compound & symmetry & system & theory & effective mass of electrons [mₑ] \\
\hline
KF & Fm-3m & P = 12 GPa & MS2 & 0.52 \\
CuAlTe2 & - & sheet, +6% uniaxial strain in its plane, at right angles to a shortest lattice vector & optB88-vdW & 0.21 \\